Computed values

DFT-PBEsol predicts that the F-for-N substitution in a metal-insulator-metal structure (TiN(111) electrodes, orthorhombic Hf0.5Zr0.5O2, 5.6 excess O per nm²) (1.0 Å inside the electrode from interface 1, at a site bonded to 6 Ti, 6.3×10¹³ per cm²) (remark: one site in one model) has an atoms-in-molecules (AIM) net charge on the fluorine atom of -0.88 e.